First-principles data

When Y substituting for C in 4H-silicon carbide (P63mc) (site 2a, first coordination shell 4 × Si, average site–Si distance 1.89 Å) is calculated with DFT-HSE06, the shortest Y–C separation, defect charge +5 is 2.48 Å, the Y dopant offset from the lattice site at q = +5 is 1.03 Å, the shortest Y–C separation, defect charge +4 is 2.46 Å, the Y dopant offset from the lattice site at q = +4 is 1.02 Å, the shortest Y–Si separation, defect charge +3 is 2.36 Å and the Y dopant offset from the lattice site at q = +3 is 1.01 Å.
We ran DD-RSH-CAM on Y on C's site in C (Fd-3m) and found that its shortest Y–C separation, defect charge -1 is 1.95 Å and its Y dopant offset from the lattice site at q = -1 is 0.12 Å.